compound	space group	system	functional	remark	result
ZrO2	P42/nmc	interstitial Cu	r²SCAN	this charge state isn't settled	Bader charge of the Cu atom in charge state +3 1.30 e
CuCl<sub>2</sub>(001) surface	-	top Cu atom (originally bonded to 4 Cl) carrying 2 H (the surface has 2 Cl fewer), surface area of 1.67 nm² per cell	r2SCAN+rVV10	a lower magnetic state may exist; a state may be metastable; an electron also moves, which the equation doesn't show; electrons also move or pair; includes a rearrangement of the surface	atoms-in-molecules (AIM) Bader charge of Cu 0.75 e; sum of the Bader charges of the ligands -0.32 e; displacement of the Cu atom toward the vacuum -0.07 Å; minimum bond length of the Cu atom to the surface 2.32 Å; number of surface bonds retained by the Cu atom 2
Al3 N4 Y1	#8	Cu atom occupying an Y lattice site, alloy with an ordered atomic arrangement	r²SCAN	this charge state isn't settled	Bader charge of the Cu atom in charge state +2 0.59 e
MgO	Fm-3m	Cu on Mg's site	r²SCAN	-	Bader charge of the Cu atom in charge state +2 1.43 e; Bader charge of the Cu atom in charge state +1 1.38 e; Bader charge of the Cu atom in charge state 0 1.14 e; Bader charge of the Cu atom in charge state -1 0.62 e
rhombohedral Sb2Te3	R-3m	Cu on Sb's site	r2SCAN+rVV10	-	Bader charge of the Cu atom in charge state -2 0.20 e
zincblende cadmium sulfide	-	Cu atom occupying a Cd lattice site	r²SCAN	-	Bader charge of the Cu atom in charge state -1 0.55 e
Pb2ZrTiO6	R3m	interstitial Cu	r²SCAN	-	Bader charge of the Cu atom in charge state +3 1.18 e; Bader charge of the Cu atom in charge state +2 1.02 e; Bader charge of the Cu atom in charge state +1 0.63 e; Bader charge of the Cu atom in charge state -1 0.22 e
zincblende gallium phosphide	#216	Cu interstitial	r²SCAN	-	Bader charge of the Cu atom in charge state +1 0.36 e; Bader charge of the Cu atom in charge state 0 0.20 e
cubic yttrium oxide	-	Cu interstitial	r²SCAN	the guest may have taken a host atom's site	Bader charge of the Cu atom in charge state -1 -0.48 e
4H-silicon carbide	-	Cu atom occupying a C lattice site, site 2a, first coordination shell 4 × Si, average site–Si distance 1.89 Å	r²SCAN	-	Bader charge of the Cu atom in charge state +3 -0.37 e; Bader charge of the Cu atom in charge state +2 -0.88 e; Bader charge of the Cu atom in charge state -2 -2.07 e
tetragonal lead titanate	-	Cu interstitial	r²SCAN	-	Bader charge of the Cu atom in charge state +3 1.19 e; Bader charge of the Cu atom in charge state +2 1.03 e; Bader charge of the Cu atom in charge state +1 0.66 e
Cu(111) with an adatom	-	added Cu atom (originally bonded to 3 Cu) carrying 1 CH3COO, 1.37 nm² cell	r2SCAN+rVV10	-	atoms-in-molecules (AIM) Bader charge of Cu 0.35 e; sum of the Bader charges of the ligands -0.67 e; displacement of the Cu atom toward the vacuum -0.01 Å; minimum bond length of the Cu atom to the surface 2.36 Å; number of surface bonds retained by the Cu atom 3